* HgB2C8N8 in P-3m1, biaxial ε_∥ = +1.5%, (0001) plane: HSE06+BSE binding energy E_bind of the lowest momentum-direct exciton 2.113 eV, lowest optically allowed excitonic transition energy 5.501 eV, BSE refractive index at 589 nm 1.630